Computed values

With r²SCAN, we obtain for Ti9Nb4Al11 (Cmmm) a Nb magnetic moment of -0.04 μ_B.
Calculations on Fr3TiCl6 (C2/c) with r2SCAN+U+rVV10 yield a calculated energy band gap of 1.82 eV.
With r2SCAN+rVV10, we obtain for Al₅CuTe₈ (P4̄2m, No. 111) a bulk modulus divided by modulus of rigidity of 1.73, a P-wave velocity V_P of 3.78 km/s, a transverse sound velocity of 2.16 km/s, an average sound velocity of 2.40 km/s, a T_D of 229 K and a lower limit of lattice thermal conductivity of 0.47 W/m-K.
Calculations on YSe₂H (Pmn2₁, No. 31) with r²SCAN yield a r2SCAN band gap without spin-orbit coupling of 1.97 eV.
With r²SCAN, we obtain for Ag8GaAl4 (Amm2) a Re ε_r at 633 nm wavelength of -12 and an absorptive part ε_2 of the complex permittivity for 633 nm light of 20.
Calculations on Ag₃YSe₃ (P3̄1m, No. 162) with r²SCAN yield a calculated energy band gap of 1.07 eV.
Calculations on Na₄P₂S₆ (C2/m, No. 12) with r²SCAN yield an average electron effective mass of 0.70 m_e.
With r2SCAN+rVV10, we obtain for AuCa₂Te (Cmcm, No. 63) a density of electronic states at ε_F of 0.41 per eV per atom.
Calculations on MoW₆ (R3̄, No. 148) with r²SCAN yield a CIE 1976 lightness of 80, a redness (a*) of -2, a CIELAB b* of 3 and a C*_ab of 3.
Calculations on Ir₃RhCr₄ (Pmma, No. 51) with r²SCAN yield a Cr–Ir nearest-neighbor distance of 2.64 angstrom and a Cr–Rh nearest-neighbor distance of 2.65 angstrom.
With r2SCAN+U, we obtain for Cu₃CeCs₂F₁₂ (R3̄m, No. 166) a hull distance of 20 meV/atom and a density of 4.43 g cm⁻³.
With r²SCAN, we obtain for ZnPd₃Y₄ (Pmm2, No. 25) a zinc electric field gradient (V_zz) of 4.46 ×10²¹ V/m², an asymmetry parameter of the electric field gradient at Zn of 0.35, a Zn quadrupolar coupling constant C_Q (absolute value) of 13.2 MHz and a maximum zinc nuclear quadrupole resonance (NQR) frequency of 3.86 MHz.
With r²SCAN, we obtain for Nb₃B₄ (Immm, No. 71) a bulk modulus B_0 of 284 GPa.
With r²SCAN, we obtain for VNaO₂F₂ (P2₁, No. 4) an electron effective mass for density of states calculations of 12 m_e, a N_C (300 K) of 1e+21 per cm³, an energy difference between the first and second conduction bands of 0.00 eV, a hole effective mass m_p* of 2.2 m_e, a hole DOS effective mass of 8.8 m_e and an effective DOS N_v (T = 300 K) of 6.5e+20 per cm³.
With r²SCAN, we obtain for Zn₂IrBa (Cmcm, No. 63) a Ba 5d PDOS at E_F (states/eV/Ba atom) of 0.92, an Ir 5d PDOS at E_F (states/eV/Ir atom) of 0.66 and a Zn 3d PDOS at E_F (states/eV/Zn atom) of 0.017.
Calculations on Cs₄IO₅ (I4, No. 79) with r2SCAN+rVV10 yield an electron effective mass for density of states calculations of 0.67 m_e, a N_C (300 K) of 1.4e+19 per cm³, a splitting between the lowest CB and the next like-spin CB of 3.03 eV, an energy offset to the CBM of the other spin channel of 2.16 eV, a hole effective mass m_p* of 9.8 m_e and a hole DOS effective mass of 8.8 m_e.
With r2SCAN+rVV10, we obtain for C₄H₅ON₂Br (P1̄, No. 2) an average atomic basin volume of carbon from Bader analysis of 8.4 Å3, an average atomic basin volume of hydrogen from Bader analysis of 5.2 Å3, an average atomic basin volume of oxygen from Bader analysis of 13.7 Å3, an average atomic basin volume of nitrogen from Bader analysis of 15.1 Å3 and an average atomic basin volume of bromine from Bader analysis of 35.0 Å3.
Calculations on TiSc₃ (P6₃/mmc, No. 194) with r²SCAN yield an intensity reflection coefficient at 450 nm of 56 %, an intensity reflection coefficient at 550 nm of 53 %, an intensity reflection coefficient at 633 nm of 56 % and an intensity reflection coefficient at 650 nm of 56 %.
Calculations on Ga₃RuY (Pm3̄m, No. 221) with r²SCAN yield an unscreened free-carrier plasma energy ħω_p of 3.43 eV, an energy of the lowest-lying plasmon of 16.03 eV, a solar absorptance α_s (opaque) of 47 %, a visible transmittance T_vis at a film thickness of 10 nm of 20 % and an average imaginary part of the interband relative permittivity (800–2500 nm) of 22.
Calculations on LaSr₃Ba₂Te₆ (C2/m, No. 12) with r2SCAN+rVV10 yield a tellurium 5s band centre (filled states only, Fermi level at zero) of -11.84 eV, a 5p orbital population per Te atom (occupied states) of 5.2 and a tellurium 5p band centre (filled states only, Fermi level at zero) of -3.48 eV.
With r²SCAN, we obtain for RbLiN2H4S2O6 (P-1) an average atomic basin volume of rubidium from Bader analysis of 26.7 Å3, an average atomic basin volume of lithium from Bader analysis of 3.1 Å3, an average atomic basin volume of nitrogen from Bader analysis of 16.1 Å3, an average atomic basin volume of hydrogen from Bader analysis of 3.1 Å3, an average atomic basin volume of sulfur from Bader analysis of 3.9 Å3 and an average atomic basin volume of oxygen from Bader analysis of 18.1 Å3.
With r2SCAN+rVV10, we obtain for CuSmBaTeSe₂ (Cmcm, No. 63) a m_h* along a of 0.24 m_e, a hole effective mass along the c axis of 0.87 m_e and a hole effective mass along b of 2.2 m_e.
Calculations on SnHgK₂S₄ (C2, No. 5) with r2SCAN+rVV10 shifted to the HSE06 gap yield a n_∞ of 2.21, a high-frequency relative permittivity of 4.89, an index of refraction n for 589 nm light of 2.33, a static electronic birefringence of 0.246, a birefringence Δn at 589 nm of 0.268 and an Abbe number of 13.
With r²SCAN, we obtain for KPuO₆As (P1̄, No. 2) a hole effective mass at 5° from the b axis of 6.7 m_e and a m*_h (7° off [101]) of 9.6 m_e.
With r²SCAN, we obtain for Al₂Ag₂MgSr (P3̄m1, No. 164) a strontium electric field gradient (V_zz) of -2.82 ×10²¹ V/m², an asymmetry parameter of the electric field gradient at Sr of 0.00, a Sr quadrupolar coupling constant C_Q (absolute value) of 20.8 MHz, a maximum strontium nuclear quadrupole resonance (NQR) frequency of 3.46 MHz, a magnesium electric field gradient (V_zz) of 0.64 ×10²¹ V/m² and an asymmetry parameter of the electric field gradient at Mg of 0.00.
Calculations on UGaCl₆ (C2/m, No. 12) with r2SCAN+rVV10 yield a m*_h (7° off [101]) of 1.6 m_e and a m*_h (9° off [101̄]) of 2.3 m_e.
Calculations on ScAuSe₂ (R3̄m, No. 166) with r2SCAN + spin-orbit coupling yield a valence-band spin splitting Δ_v of 0.00 meV, a spin-splitting parameter α of the valence band of 0.00 eV Å, a spin-orbit-induced spin splitting in the conduction band of 0.00 meV and a conduction band spin splitting parameter α_c of 0.00 eV Å.
Calculations on Al₄Au₃Sr (P4/mmm, No. 123) with r²SCAN yield an intensity reflection coefficient at 450 nm of 34 %, an intensity reflection coefficient at 550 nm of 60 %, an intensity reflection coefficient at 633 nm of 74 % and an intensity reflection coefficient at 650 nm of 75 %.
Calculations on Cu₃Pt₂Pd₄ (C2/m, No. 12) with r²SCAN yield a C46 of 12.1 GPa.
Calculations on V₃RuS₆ (P1̄, No. 2) with r²SCAN yield a V–S nearest-neighbor distance of 2.35 angstrom and a Ru–S nearest-neighbor distance of 2.38 angstrom.
With r²SCAN, we obtain for RbTlCa2F6 (Fm-3m) a Ca–F nearest-neighbor distance of 2.22 angstrom, a Rb–F nearest-neighbor distance of 3.14 angstrom and a Tl–F nearest-neighbor distance of 3.14 angstrom.
Calculations on AuKFrSb (P2₁/m, No. 11) with r2SCAN+rVV10 yield an E_f of -0.58 eV/atom.